First-principles data

1. RhO(hfac)(ads) on Rh(111), hfac: hexafluoroacetylacetonate: RPBE//rev-vdW-DF2 (remark: the same calculation in rev-vdW-DF2 missed its lab check) formation energy with Rh(s), H2O(g), CH4(g), HF(g) and H2(g) as reference species 13.43 eV
2. α-quartz SiO2 in P3221, B on Si's site next to B on Si's site, charge -1, spin 1/2, about C1 symmetry, nucleus: B with 4 O at 1.42 to 1.61 Å, part of the defect, 1.61 Å from the atom with the most spin: PBEsol on HSE06 geometries isotropic component of the boron-11 hyperfine interaction -12.5 MHz, ¹¹B anisotropic hyperfine constant b (A∥ = a + 2b) 2.38 MHz, ¹¹B quadrupolar coupling constant C_Q 1.03 MHz, spin density integrated over the atom's Voronoi cell -0.010 electrons
3. aqueous cleavage of the Ge-N bond of Ge(OH)3-NHGeH3 (a cluster model of germanium oxynitride) by HF with H3O⁺, 3 extra explicit H2O, [preassociated etchant] = 1 M, associative mechanism: ωB97M-V/SMD//B3LYP-D4 (remark: this method missed its lab check; the change with temperature is unreliable) Δ‡G at 80 °C (greatest increase from the reactants or any preceding local minimum) 56.4 kJ/mol, log10 of the reaction rate per bond in 1/s from the Eyring equation at 80 °C with the preassociated etchant complex at 1 M 4.5
4. hydrolytic cleavage of the silicon–germanium bond of the SiGe model compound SiH(GeH3)F-GeH3 by H2O in an aqueous medium, associative pathway in pure water, 3 extra explicit H2O: r²SCAN-D4/SMD//B3LYP-D4 (remark: this method missed its lab check; the change with temperature is unreliable; ωB97M-V's barriers for Ge and SiGe are far above those from measured etch rates) log₁₀(k_TST/s⁻¹) per bond (pure H₂O, 80 °C) 1.4, log₁₀(k_TST/s⁻¹) per bond (pure H₂O, 160 °C) 2.1